DFT results

## amorphous SiO$_2$ with 4.1 F atoms/nm², surface Si atom (bonded to 3 O, and to Cl of the adsorbate; 3.3 Å below the adsorbate-free surface's top heavy atom) beside reacted MoOCl4 (split into Cl3MoO (on O) and Cl (on Si)), adsorbate coverage of 0.69 per nm²
r2SCAN ΔSCF on r2SCAN+rVV10 geometries results
remark: its lab check passed, but had no case like this; one small patch, and a learned potential made the glass; the surface is metastable, as it has a lower form; other products may be lower
Si 2p3/2 XPS binding energy referred to the vacuum level of the surface before adsorption and calibrated to a single measured peak: 109.40 eV
XPS chemical shift of Si 2p3/2 from the substrate component: -0.11 eV
Si 2p3/2 initial-state shift vs. the substrate line: 0.18 eV
relaxation contribution to the Si 2p3/2 chemical shift with respect to the substrate peak: -0.29 eV

## Si(100)-(2×1), with one H on each dimer atom, surface Si atom (bonded to 3 Si, and to Si of the adsorbate; level with the adsorbate-free surface's top heavy atom) beside the adsorbed product of the step Si-H* + SiCl4 → Si-SiCl3* + HCl, coverage 0.85 per nm²
PBEsol ΔSCF on r2SCAN+rVV10 geometries results
remark: its lab check passed, but had no case like this; the product may have lower forms
Si 2p3/2 XPS binding energy referred to the vacuum level of the surface before adsorption and calibrated to a single measured peak: 104.19 eV
XPS chemical shift of Si 2p3/2 from the substrate component: 0.20 eV